When a neutral Ir vacancy defect in IrCo₂Ni₃Si₆ [Pmm2] (periodic cell with 48 atoms) is calculated with r²SCAN+rVV10, the electronic density of states near the Fermi level (within about 0.4 eV) is 0.274 states/eV per atom, the degree of spin polarisation around EF is -20.56 %, the net μ_spin per cell is 4.355 μ_B and the largest on-site spin moment is 0.634 μ_B.
When a neutral Ba vacancy defect (next to 4 Au and 8 Zn) in Ba₂AuZn₃ [Fmmm] (periodic cell with 36 atoms) is calculated with HSE12s, the electronic density of states near the Fermi level (within about 0.4 eV) is 0.618 states/eV per atom.
When Ga₄Se₃S₂ [C2/m] is calculated with MS0, the electronic density of states near the Fermi level (within about 0.4 eV) is 0.198 states/eV per atom.
We ran HSE on a neutral Ta vacancy defect in Ta₄AlGe [I422] (periodic cell with 24 atoms) and found that its electronic density of states near the Fermi level (within about 0.4 eV) is 0.432 states/eV per atom.